CaMg2Y3Te3Se3 (Cm, No. 8) / LDA (remark: doubtful: it includes the strain energy of another functional's geometry) / energy of mixing from CaYTeSe and MgYTeSe in the R3m structure 11.08 meV/atom